HSE06 predicts that the (100) surface plane of YPt2Cu2 (I4/mmm) (7.5 Å slab) has a work function φ of 3.95 eV.
PBEsol gives RbKMgSnTe4 (I222) a directional harmonic mean hole mass ⟨1/m_h*⟩⁻¹ of 0.636 mₑ, a modulus of rigidity (Hill average) of 10.85 GPa, a modulus of elasticity (Hill average) of 27.26 GPa, a highest phonon frequency at q = 0 for the cell used in the calculation of 247.2 1/cm, an alloy formation enthalpy from the I-42m parent compounds K2MgSnTe4 and Rb2MgSnTe4 of 2.009 meV per atom and a Poisson's ratio (Hill) of 0.256.
HSE06 gives Te substituting for I in CsMgI3 (P63/mmc) (1 in 18) a computed largest eigenvalue gap in the neighborhood of the Fermi level of 2.402 eV, a computed ε(lowest unoccupied) − ε(highest occupied) of 1.427 eV, a total spin magnetic moment of the cell of 1 μ_B and a maximum atom-resolved spin moment of 0.564 μ_B. When undoped CsMgI3 (CsNiCl3 type, P63/mmc) is measured, the band gap is 4.8 eV (approximate value).
r2SCAN gives P substituting for Ge (site 1 of 8) in SnGe8Si3 (P3m1) (1 in 32) a substitution energy E_sub of 0.43 eV.
PBEsol predicts that CaPt3PdB (P6/mmm) has a bulk modulus B of 173 GPa.
PBEsol predicts that the (001) surface of LaPt2Ge (Cmcm) (12.5 Å film) has a near-Fermi-level density of states (DOS, window half-width ≈ 0.2 eV) of 0.472 states/eV per atom.
r2SCAN+rVV10 gives Zr2VN2 (C2/m) (remark: doubtful: it includes the strain energy of another functional's geometry) a formation energy from the elements of -1.62 eV atom⁻¹.
r2SCAN+rVV10 predicts that a two-dimensional crystal of SnZnSSe (P3m1) (3-layer slab) has a mean nearest-neighbour (NN) spacing of 2.479 Å, a thickness excluding van der Waals radii of 20.81 Å and a mean spacing of neighbouring layers of 7.983 Å.